DFT results

r²SCAN+U predicts that cubic ZnMnFe<sub>4</sub>O<sub>8</sub> (F-43m, cubic) has a one-dimensional rms displacement of Zn atoms at 0 K of 0.041 Å, a one-dimensional rms displacement of Mn atoms at 0 K of 0.041 Å, a one-dimensional rms displacement of Fe atoms at 0 K of 0.039 Å and a one-dimensional rms displacement of O atoms at 0 K of 0.053 Å.

r²SCAN gives rhombohedral Sc<sub>6</sub>SeO<sub>12</sub> (R-3, rhombohedral) (for T = 300 K) a lattice thermal conductivity along the a axis of 5.9 W/m-K, a b-direction phonon thermal conductivity k<sub>ph</sub> of 5.9 W/m-K and a lattice part of the thermal conductivity along c of 7.7 W/m-K.

r²SCAN+rVV10 and r²SCAN predicts that tetragonal zinc indium telluride (I-42m, tetragonal) (remark: signs depend on the cell's orientation) has a piezoelectric strain coefficient d<sub>14</sub> of -5.8 pC/N and a piezoelectric strain coefficient d<sub>36</sub> of -7.2 pC/N.

r²SCAN gives Ti4C3N (Pm-3m) an average linear thermal expansion coefficient at 300 K of 6.4 ppm/°C, a linear thermal expansivity α averaged over the range 300–1000 K of 8.1 ppm/°C, a mean linear CTE at 300 K (full QHA) of 6.6 ppm/°C, an average Gruneisen parameter at 300 K of 1.79, a thermal pressure coefficient at 300 K of 5.1 MPa/K and a zero-point lattice expansion ΔV/V of 0.78 % of volume.

r²SCAN gives Sr2MgUO6 (P21/c) an E<sub>form</sub> of -3.31 eV atom⁻¹.

r²SCAN + SOC gives electrons in RbLaS2 (R-3m) a (S²σ/τ)_max at T = 300 K of 12 ×10¹⁰ W/(m K² s), a (S²σ/τ)_max at T = 600 K of 33 ×10¹⁰ W/(m K² s) and a (S²σ/τ)_max at T = 900 K of 53 ×10¹⁰ W/(m K² s).

r²SCAN+U and HSE06 predicts that MgCo2V2O8 (C2/m) has a frequency of the highest polar LO mode of 922 cm⁻¹.

r²SCAN gives tetragonal ditin(II) oxide sulfate (P-42<sub>1</sub>c, tetragonal) an elastic modulus c<sub>11</sub> of 30.5 GPa, an elastic modulus c<sub>12</sub> of 11.8 GPa, an elastic modulus c<sub>13</sub> of 18.6 GPa, an elastic modulus c<sub>33</sub> of 70.6 GPa, an elastic modulus c<sub>44</sub> of 16.6 GPa and an elastic modulus c<sub>66</sub> of 13.2 GPa.

r²SCAN gives rhombohedral Na<sub>8</sub>Si<sub>7</sub>O<sub>18</sub> (R-3m, rhombohedral) (remark: has imaginary modes) a softest phonon mode frequency (negative if unstable) of -68 cm⁻¹, a phonon cut-off frequency ν<sub>max</sub> of 1181 cm⁻¹ and a maximum ω<sub>LO</sub>(Γ) of 1181 cm⁻¹.

r²SCAN + SOC gives electrons in MgInGaSe4 (I-4) a Seebeck coefficient (1e+18 cm⁻³ doping, 900 K) of -445 μV/K, a Seebeck coefficient (1e+19 cm⁻³ doping, 900 K) of -253 μV/K and a Seebeck coefficient (1e+20 cm⁻³ doping, 900 K) of -99 μV/K.

r²SCAN predicts that orthorhombic GeB<sub>4</sub>O<sub>7</sub> (Pmn2<sub>1</sub>, orthorhombic) (remark: signs depend on the cell's orientation) has an ionic contribution to the electro-optic coefficient r<sub>42</sub> of 3.19 pm/V, an ionic contribution to the electro-optic coefficient r<sub>33</sub> of 3.33 pm/V, an ionic contribution to the electro-optic coefficient r<sub>51</sub> of 2.18 pm/V, an ionic contribution to the electro-optic coefficient r<sub>13</sub> of 2.14 pm/V and an ionic contribution to the electro-optic coefficient r<sub>23</sub> of 1.91 pm/V.

HSE06 predicts that the Al 2p3/2 core level of delta-Pd2Al3 (P-3m1) has a XPS binding energy referenced to E<sub>F</sub> of 72.95 eV.

r²SCAN gives Sc4SeS3 (P63/mmc) an electron–phonon coupling constant λ of 0.37, a Σλ_ν/λ for the three lowest phonon branches (ν = 1–3) of 15 %, a superconducting T<sub>c</sub> of 0.19 K, an anisotropic superconducting transition temperature of 0.22 K, a McMillan T<sub>c</sub> of 0.21 K and a Tc (Allen-Dynes) of 0.22 K.

r²SCAN gives tetragonal ordered RhIn<sub>0.2</sub>Al<sub>0.8</sub> (P4/mmm, tetragonal) an ω<sub>p</sub> of 4.6 eV, an rms Fermi velocity of 0.65 ×10⁶ m/s, a N_↑(E<sub>F</sub>) + N_↓(E<sub>F</sub>) of 0.27 per eV per atom, an electron–phonon coupling constant λ of 0.17, a transport electron-phonon coupling constant of 0.14 and a λ<sub>tr</sub>-weighted median phonon energy of 19 meV.

r²SCAN predicts that SrMg2V2O8 (I41cd) has a static ε<sub>r</sub> of 12.5.

r²SCAN gives Ba3CaSn2 (Ibam) a one-dimensional rms displacement of Ba atoms at 0 K of 0.047 Å, a one-dimensional rms displacement of Ca atoms at 0 K of 0.057 Å and a one-dimensional rms displacement of Sn atoms at 0 K of 0.045 Å.